First-principles data

cadmium titanium oxide in Pnma, +1.6% uniaxial strain along [001] by GW (G₀W₀@PBE) → onset of strong absorption (10 per μm) 3.876 eV, reflectance at 589 nm 18.00 %, refractive index at 589 nm 2.474, extinction coefficient at 589 nm 0.000, refractive index at 193 nm 1.939, extinction coefficient at 193 nm 1.149
ordered MgTiIrIn₀.₅Al₀.₅ in P4̄m2, +1% biaxial strain in the (001) plane by PBEsol → onset of strong absorption (10 per μm) 1.365 eV, reflectance at 589 nm 61.72 %, refractive index at 589 nm 4.682, extinction coefficient at 589 nm 4.079, refractive index at 193 nm 1.785, extinction coefficient at 193 nm 2.455
In₃GaAl₂As₆ in Cm, +2.4% biaxial strain in the (001) plane, other dimensions held by PBEsol → onset of strong absorption (10 per μm) 1.567 eV, reflectance at 589 nm 42.94 %, refractive index at 589 nm 3.945, extinction coefficient at 589 nm 1.790, refractive index at 193 nm 0.963, extinction coefficient at 193 nm 2.305
gallium vanadate in I4₁/amd by HSE06 → onset of strong absorption (10 per μm) 4.960 eV, reflectance at 589 nm 12.59 %, refractive index at 589 nm 2.100, extinction coefficient at 589 nm 0.000, refractive index at 193 nm 2.198, extinction coefficient at 193 nm 0.856
carbon dioxide in P4₂/mnm, at 2 GPa by rev-vdW-DF2 → onset of strong absorption (10 per μm) 7.509 eV, reflectance at 589 nm 6.251 %, refractive index at 589 nm 1.667, extinction coefficient at 589 nm 0.000, refractive index at 193 nm 2.063, extinction coefficient at 193 nm 0.000; vs experiment: CO2 (cubic) at ambient pressure: refractive index 1.4 (at 589 nm, solid CO2)
CaTiNb₂O₈ in I4̄m2 by r²SCAN → onset of strong absorption (10 per μm) 3.182 eV, reflectance at 589 nm 17.66 %, refractive index at 589 nm 2.450, extinction coefficient at 589 nm 0.000, refractive index at 193 nm 2.275, extinction coefficient at 193 nm 1.301
In₂SSe₂ in I4₁md, at 2 GPa by PBEsol → onset of strong absorption (10 per μm) 2.499 eV, reflectance at 589 nm 24.31 %, refractive index at 589 nm 2.930, extinction coefficient at 589 nm 0.200, refractive index at 193 nm 1.600, extinction coefficient at 193 nm 1.999
KTlC₂O₆ in R3̄ by PBEsol → onset of strong absorption (10 per μm) 2.991 eV, reflectance at 589 nm 12.53 %, refractive index at 589 nm 2.096, extinction coefficient at 589 nm 0.000, refractive index at 193 nm 2.097, extinction coefficient at 193 nm 0.366
double perovskite Ba₂ZnMoO₆ by HSE06 → onset of strong absorption (10 per μm) 4.173 eV, reflectance at 589 nm 14.58 %, refractive index at 589 nm 2.235, extinction coefficient at 589 nm 0.000, refractive index at 193 nm 1.325, extinction coefficient at 193 nm 0.605
IrAsS in Pmn21 by OFR2 → onset of strong absorption (10 per μm) 1.970 eV, reflectance at 589 nm 44.76 %, refractive index at 589 nm 4.925, extinction coefficient at 589 nm 0.747, refractive index at 193 nm 1.768, extinction coefficient at 193 nm 2.184
GeCO4 in I-4 by r²SCAN → onset of strong absorption (10 per μm) 6.307 eV, reflectance at 589 nm 7.359 %, refractive index at 589 nm 1.744, extinction coefficient at 589 nm 0.000
SiSSe in P2₁/c, +2% uniaxial strain along [001] by rev-vdW-DF2 → onset of strong absorption (10 per μm) 3.154 eV, reflectance at 589 nm 21.83 %, refractive index at 589 nm 2.754, extinction coefficient at 589 nm 0.000, refractive index at 193 nm 2.448, extinction coefficient at 193 nm 1.809
antifluorite Mg2Ge in Fm-3m by LDA → onset of strong absorption (10 per μm) 1.599 eV, reflectance at 589 nm 52.21 %, refractive index at 589 nm 5.833, extinction coefficient at 589 nm 1.460, refractive index at 193 nm 0.417, extinction coefficient at 193 nm 2.086; vs experiment: refractive index 3.9 (at 550 nm, approximate value)
ordered Cd₀.₈Zn₀.₂O in R3m by r²SCAN → onset of strong absorption (10 per μm) 1.831 eV, reflectance at 589 nm 13.73 %, refractive index at 589 nm 2.000, extinction coefficient at 589 nm 0.522, refractive index at 193 nm 1.814, extinction coefficient at 193 nm 0.574
Pb₃ZnSeTe₃ in P3m1 by LDA → onset of strong absorption (10 per μm) 1.458 eV, reflectance at 589 nm 37.81 %, refractive index at 589 nm 3.861, extinction coefficient at 589 nm 1.098, refractive index at 193 nm 0.962, extinction coefficient at 193 nm 1.923
AgNaIn2Te4 in I-42m by PBEsol → onset of strong absorption (10 per μm) 1.492 eV, reflectance at 589 nm 29.50 %, refractive index at 589 nm 3.166, extinction coefficient at 589 nm 0.779, refractive index at 193 nm 1.177, extinction coefficient at 193 nm 2.030
gallium antimonate in P2/c by PBEsol → onset of strong absorption (10 per μm) 3.584 eV, reflectance at 589 nm 15.81 %, refractive index at 589 nm 2.312, extinction coefficient at 589 nm 0.128, refractive index at 193 nm 2.300, extinction coefficient at 193 nm 0.537
LiLa2RuO6 in P21/c, -2.4% biaxial strain in the (001) plane by PBEsol → onset of strong absorption (10 per μm) 1.879 eV, reflectance at 589 nm 32.71 %, refractive index at 589 nm 3.255, extinction coefficient at 589 nm 1.115, refractive index at 193 nm 2.329, extinction coefficient at 193 nm 1.418
cubic calcium titanium oxide in Pm3̄m by HSE06 → onset of strong absorption (10 per μm) 4.185 eV, reflectance at 589 nm 15.30 %, refractive index at 589 nm 2.285, extinction coefficient at 589 nm 0.000, refractive index at 193 nm 1.929, extinction coefficient at 193 nm 1.356; vs experiment: CaTiO3 (perovskite, Pnma): refractive index 2.34 (natural mineral)
MgAg₂GeSe₄ in Fmm2 by r²SCAN → onset of strong absorption (10 per μm) 1.969 eV, reflectance at 589 nm 23.90 %, refractive index at 589 nm 2.810, extinction coefficient at 589 nm 0.504, refractive index at 193 nm 2.176, extinction coefficient at 193 nm 1.913
Sr2SnO4 in Fddd by r²SCAN → onset of strong absorption (10 per μm) 4.092 eV, reflectance at 589 nm 9.634 %, refractive index at 589 nm 1.900, extinction coefficient at 589 nm 0.000, refractive index at 193 nm 2.148, extinction coefficient at 193 nm 0.451
Rb2ReCl6 in Fm-3m by PBEsol → onset of strong absorption (10 per μm) 2.857 eV, reflectance at 589 nm 13.74 %, refractive index at 589 nm 2.178, extinction coefficient at 589 nm 0.000, refractive index at 193 nm 2.044, extinction coefficient at 193 nm 0.566
divanadium pentasulfide in Pmmn by MVS → onset of strong absorption (10 per μm) 1.113 eV, reflectance at 589 nm 26.58 %, refractive index at 589 nm 3.033, extinction coefficient at 589 nm 0.508, refractive index at 193 nm 1.110, extinction coefficient at 193 nm 1.403
MgSnSi2O7 in C2, on the lattice of MgTiSi2O7 by r²SCAN → onset of strong absorption (10 per μm) 6.137 eV, reflectance at 589 nm 6.971 %, refractive index at 589 nm 1.718, extinction coefficient at 589 nm 0.000, refractive index at 193 nm 2.045, extinction coefficient at 193 nm 0.277
ordered Cs₀.₅Rb₀.₅LaO₂ in P6̄m2, -3% uniaxial strain along [1-100] by r²SCAN → onset of strong absorption (10 per μm) 4.670 eV, reflectance at 589 nm 11.20 %, refractive index at 589 nm 2.006, extinction coefficient at 589 nm 0.000, refractive index at 193 nm 2.283, extinction coefficient at 193 nm 0.852
stannite-type Cu₂HgSnS₄, at 4 GPa by HSE06 → onset of strong absorption (10 per μm) 1.955 eV, reflectance at 589 nm 27.95 %, refractive index at 589 nm 3.141, extinction coefficient at 589 nm 0.539, refractive index at 193 nm 2.329, extinction coefficient at 193 nm 1.685
RhBiSe in P2₁3 by r²SCAN → onset of strong absorption (10 per μm) 1.022 eV, reflectance at 589 nm 51.94 %, refractive index at 589 nm 4.010, extinction coefficient at 589 nm 2.876, refractive index at 193 nm 1.230, extinction coefficient at 193 nm 1.558
Li3NbO4 in I-43m by DD-RSH-CAM → onset of strong absorption (10 per μm) 7.448 eV, reflectance at 589 nm 9.324 %, refractive index at 589 nm 1.879, extinction coefficient at 589 nm 0.000, refractive index at 193 nm 2.240, extinction coefficient at 193 nm 0.000
CuAu-ordered copper indium sulfide, +1.6% biaxial strain in the (001) plane, other dimensions held by rMS-RPBEl → onset of strong absorption (10 per μm) 1.572 eV, reflectance at 589 nm 23.94 %, refractive index at 589 nm 2.688, extinction coefficient at 589 nm 0.732, refractive index at 193 nm 1.915, extinction coefficient at 193 nm 1.495; vs experiment: unstrained CuInS2 (chalcopyrite, I-42d): refractive index 2.6
TlAlPo₂ in I4/mcm by M11-L → onset of strong absorption (10 per μm) 2.241 eV, reflectance at 589 nm 35.39 %, refractive index at 589 nm 3.919, extinction coefficient at 589 nm 0.256, refractive index at 193 nm 1.237, extinction coefficient at 193 nm 2.225
bismuth oxyselenide in I4/mmm by N12 → onset of strong absorption (10 per μm) 1.691 eV, reflectance at 589 nm 40.58 %, refractive index at 589 nm 4.314, extinction coefficient at 589 nm 0.895, refractive index at 193 nm 1.177, extinction coefficient at 193 nm 1.757
Na₂MnSnSe₄ in I4̄ by HSE06 (remark: doubtful: the result may have an error that comes from the set-up or the analysis) → onset of strong absorption (10 per μm) 2.315 eV